compound & symmetry & system & method & remark & result \\
\hline
Ba2ZnReO6 & Fm-3m & - & DFT-r2SCAN & - & modulus of rigidity (G) 61 GPa; modulus of elasticity in tension 160 GPa \\
(211) TmPt$_2$Si surface & Pnma, orthorhombic & - & DFT-r2SCAN & - & workfunction 4.31 eV \\
ScMn$_6$Si$_6$ & P6/mmm, hexagonal & - & DFT-r2SCAN & - & modulus of rigidity (G) 127 GPa; modulus of elasticity in tension 303 GPa \\
Pt8Pb & C2/m & no spin & DFT-r2SCAN & - & enthalpy of formation -0.01 eV atom⁻¹ \\
CdZn$_3$Se$_4$ & P-43m, cubic & Fe$_{\mathrm{i}}$ & the study of a defect (r²SCAN, against HSE06's band edges) & - & mid-gap defect formation energy in the most favourable chemical-potential limit 2.02 eV; formation energy of the interstitial with the Fermi level at midgap, referenced to the pure element 2.02 eV \\
BiInO$_4$ & P2/c, monoclinic & - & r²SCAN+rVV10 & - & computed band gap 0.25 eV \\
Ba4TiP4 & P-43n & - & r²SCAN+rVV10 & - & theoretical density 4.19 g/cm³; decomposition energy ΔE$_d$ (compound minus competing phases) -26 meV per atom; cohesive energy per atom 4.43 eV atom⁻¹ \\
MgAgAs-type PrNiBi & - & - & DFT-HSE06 & 4f levels left out & computed smallest valence-to-conduction band separation at the same k-point 1.38 eV \\
TaZn2 & P63/mmc & - & DFT-r2SCAN & - & formation energy of the most stable exchange antisite pair 2.27 eV \\
(102) Be$_4$Te$_3$Se surface & I-42m, tetragonal & - & DFT-r2SCAN & on (102), C next to Be, H to Te & adsorption energy ΔE$_{ads}$ of CH$_4$ dissociated into neighboring fragments, calculated with r2SCAN 1.47 eV \\
(100) half-Heusler YPdBi surface & F-43m, cubic & - & DFT-r2SCAN & - & workfunction 3.52 eV \\
Sr$_2$Pd$_2$In & C2/c, monoclinic & V$_{\mathrm{Sr}}^{0}$ & DFT-r2SCAN & - & total magnetic moment difference (cell with one vacancy minus perfect cell) 0.00 Bohr magnetons \\
(101) ZrNb$_5$C$_5$ surface & C2/m, monoclinic & - & DFT-r2SCAN & - & surface energy γ 1.89 J/m^2 \\
BaAl$_4$Se$_7$ & Pc, monoclinic & - & DFT-HSE06 & - & computed band gap 3.34 eV \\
Zr5Si4 & P41212 & dilute Nb solute & DFT-PBEsol & - & enthalpy of solution of Nb substituting for Zr -0.69 eV; Zr-site substitutional solution enthalpy of Nb at solute saturation -0.14 eV; Nb_Zr defect relaxation volume ΔV$_{rel}$ -5.4 Å3 \\
Gd7LuGa8O24 & Cm & (120) surface & DFT-r2SCAN & - & surface energy γ 1.39 J/m^2 \\